ClI5Rb2Zr [I4mm] | r2SCAN | highest zone-center phonon frequency of the computed cell: 310.1 cm-1
Ca2O3V [Immm], ε_[010] = -0.8%, uniaxial | PBEsol | highest zone-center phonon frequency of the computed cell: 501.1 cm-1 | largest atomic spin magnetic moment: 2.099 Bohr magnetons | strain-induced change in total energy: 0.677 meV atom⁻¹ | uniaxial stress σ (positive in tension): -2.330 GPa
CdMg5Se6 [P31m] | PBEsol | highest zone-center phonon frequency of the computed cell: 286.4 cm-1 | mixing enthalpy with respect to P63mc CdSe and P63mc MgSe: 1.370 meV atom⁻¹
BeZnTe2 [P-4m2] | PBEsol | highest zone-center phonon frequency of the computed cell: 473.6 cm-1 | mixing enthalpy with respect to F-43m ZnTe and F-43m BeTe: 17.77 meV atom⁻¹
ordered WAl0.5In0.5O4 [Cm] | HSE06 | highest zone-center phonon frequency of the computed cell: 880.5 cm-1 | mixing enthalpy with respect to C2/m WAlO4 and C2/m WInO4: 19.08 meV atom⁻¹
ordered NaAgBr1.5I0.5 [P4/mmm] | LDA | highest zone-center phonon frequency of the computed cell: 227.4 cm-1
Sr3SiO5 [I4/mcm] | r2SCAN | highest zone-center phonon frequency of the computed cell: 943.4 cm-1
BaGa2Se4 [Cccm] | PET-OMat-S (machine-learned potential) | highest zone-center phonon frequency of the computed cell: 273.6 cm-1
ordered In0.5Ga0.25Al0.25As0.5P0.5 [Cm] | SOGGA11 | highest zone-center phonon frequency of the computed cell: 401.9 cm-1 | mixing enthalpy with respect to Cm In2GaAlAs4 and Cm In2GaAlP4: 4.677 meV atom⁻¹
Al3Ir2RhRu3Ti3 [Imm2] | r2SCAN | highest zone-center phonon frequency of the computed cell: 373.7 cm-1 | mixing enthalpy with respect to F-43m TiRuRhAl and F-43m TiRuIrAl: 0.509 meV atom⁻¹
ordered Zn0.5Hg0.5Se [P-4m2] | PBEsol | highest zone-center phonon frequency of the computed cell: 202.4 cm-1 | mixing enthalpy with respect to F-43m ZnSe and F-43m HgSe: 16.68 meV atom⁻¹
MoPtTi4 [P4/mmm] | MACE-MPA-0 (machine-learned potential) | highest zone-center phonon frequency of the computed cell: 271.2 cm-1